First-principles data

At the DFT-PBEsol level, cubic Zn3Np (Pm-3m) (remark: not the ground state) shows a volume per atom of 19 A^3/atom.

At the DFT-PBEsol level, Li2UO3 (C2/m) shows a volume per atom of 11 A^3/atom.